DFT results

bare (10-10) β-Si3N4, surface N atom (bonded to 3 Si; 2.0 Å below the adsorbate-free surface's top heavy atom; N-Si 1.75 to 1.77 Å) beside intact adsorbed aniline, surface coverage 0.76 nm⁻² / r²SCAN on r²SCAN+rVV10 geometries (remark: at best metastable, as a reacted form is lower; a bond of the surface opens) / ground-state QTAIM charge of N -2.31 e / net Bader charge of the core-ionized nitrogen atom, core-hole charge included -1.75 e
α-gallium nitride, Pb_Ga, charge -1, atom: N with 3 Ga at 1.89 Å and 1 Pb at 2.41 Å, 2.4 Å from the defect / r2SCAN meta-GGA / N Bader charge q (ground state) -1.62 e / change in N Bader charge relative to the perfect crystal -0.01 e
OH-terminated amorphous HfO2 (6.7 OH nm⁻²), N atom (bonded to 2 C and Al, and to Hf of the surface) of intact adsorbed Al(NMe2)3, surface coverage 0.84 nm⁻² / r²SCAN on r²SCAN+rVV10 geometries (remark: one small patch, and a learned potential made the glass; at best metastable, as a reacted form is lower) / ground-state QTAIM charge of N -1.41 e / net Bader charge of the core-ionized nitrogen atom, core-hole charge included -1.27 e / change in adsorbate Bader electron population from the ground state to the core-hole state (overestimates electron transfer) 0.16
wurtzite aluminum nitride, B_Al-Hf_Al, defect charge of -1 / r2SCAN meta-GGA (remark: the ground state's spin is unsure) / Bader effective charge of an individual N atom at a distance of 1.5 Å from the defect center -2.12 e / Bader effective charge of an individual Al atom at a distance of 2.3 Å from the defect center 2.39 e / mean Bader charge per atom for 2 N atoms lying 2.3 Å from the defect center -2.21 e / mean Bader charge per atom for 2 N atoms lying 2.4 Å from the defect center -2.33 e / Bader effective charge of an individual Al atom at a distance of 2.7 Å from the defect center 2.39 e / Bader effective charge of an individual Al atom at a distance of 2.9 Å from the defect center 2.39 e